With r2SCAN meta-GGA, we obtain for monoclinic Sc3Zn7Ga2(100) surface [No. 12] (4.2-Å-thick slab) (remark: doubtful) a density of states N(E) averaged over approximately E_F ± 0.2 eV of 0.617 states/eV per atom. With AM05, we obtain for germanium replacing gallium in cubic MnAu2Ga [No. 225] (site fraction 1/8) (remark: doubtful: it includes the strain energy of another functional's geometry) a substitution energy E_sub of 0.6 eV. Calculations on Cd4HgS3Te2 [Cm] with B3LYP yield a calculated max. energy gap near E_F of 1.310 eV and a calculated E_LUMO − E_HOMO of 1.310 eV. Calculations on gold replacing lead (site 1 of 4) in triclinic Pb7S5Se2 [No. 2] (site fraction 1/14) with HSE06 hybrid DFT yield a calculated max. energy gap near E_F of 0.889 eV and a calculated E_LUMO − E_HOMO of 0.000 eV.